DFT results

| formula | system | functional | remark | standard free energy change ΔG° at 25 °C [kJ/mol] |
|---|---|---|---|---|
| the aqueous conversion of [Bi(C3H4N2)(OH)(H2O)4]²⁺ (pentagonal pyramidal, singlet, ligand bound by 1 ring N, protonated at ring N) to [Bi(C3H4N2)(OH)(H2O)5]²⁺ (pentagonal bipyramidal, singlet, ligand bound by 1 ring N, protonated at ring N) | balanced by liquid water; ligand, in any protonation state: pyrazole | ωB97M-V/SMD//B3LYP-D4 with 12 explicit outer waters and a learned potential's vibrations | not checked against measurements; unsure by about 10 kJ/mol | 12.0 |
| aqueous conversion of [TiO(NO3)(OH)(H2O)3] (distorted octahedral, singlet, ligand bound by 1 O) to [Ti(NO3)(OH)3(H2O)2] (octahedral, singlet, ligand bound by 1 O) | balanced by liquid water; ligand, in any protonation state: nitrate | LC-ωPBE-D3(BJ)/SMD//B3LYP-D4 with no outer waters | not checked against measurements | -3.9 |
| aqueous conversion of [Ta(O2)2(OH)(H2O)3] (distorted dodecahedral, singlet, ligand bound by 4 O) to [Ta(HO2)(O2)(OH)2(H2O)] (pentagonal bipyramidal, singlet, ligand bound by 3 O and 1 OH, protonated at coordinated O) | balanced by liquid water; ligand, in any protonation state: peroxide | LC-ωPBE-D3(BJ)/SMD//B3LYP-D4 with no outer waters | not checked against measurements | -2.6 |
| the aqueous conversion of [WO2(C2H4NO2)(C2H5NO2)(OH)] (distorted octahedral, singlet, ligand bound by 1 amine N and 2 carboxyl O, protonated at amine N) to [WO2(C2H4NO2)(C2H5NO2)(OH)(H2O)] (octahedral, singlet, ligand bound by 2 carboxyl O, protonated at amine N) | balanced by liquid water; ligand, in any protonation state: glycinate | LC-ωPBE-D3(BJ)/SMD//B3LYP-D4 with no outer waters | not checked against measurements | 43.0 |
| the aqueous conversion of [Bi(NH3)5(H2O)2]³⁺ (distorted pentagonal bipyramidal, singlet) to [Bi(NH3)5]³⁺ (square pyramidal, singlet) | balanced by liquid water | ωB97M-V/SMD//B3LYP-D4 with no outer waters | not checked against measurements | -8.7 |
| aqueous conversion of [Sn(OH)(H2O)3]⁺ (distorted seesaw, singlet) to [Sn(OH)(H2O)2]⁺ (trigonal pyramidal, singlet) | H₂O(l) used to balance the equation | ωB97M-V/SMD//B3LYP-D4 with no outer waters | not checked against measurements | 0.7 |
| aqueous conversion of [Zn(NH2OH)(OH)(H2O)4]⁺ (octahedral, singlet, ligand bound by 1 amine N, protonated at O on N) to [Zn(NH2OH)(OH)(H2O)2]⁺ (tetrahedral, singlet, ligand bound by 1 amine N, protonated at O on N) | balanced by liquid water; ligand, in any protonation state: hydroxylamine | r2SCAN-D4/SMD//B3LYP-D4 with no outer waters | not checked against measurements | 14.3 |
| the aqueous conversion of [Ge(C2H2O3)(OH)2(H2O)] (trigonal bipyramidal, singlet, ligand bound by 1 alcohol O and 1 carboxyl O) to [Ge(C2H3O3)(OH)3(H2O)] (trigonal bipyramidal, singlet, ligand bound by 1 carboxyl O, protonated at alcohol O) | balanced by liquid water; ligand, in any protonation state: glycolate | ωB97M-V/SMD//B3LYP-D4 with no outer waters | not checked against measurements | 23.1 |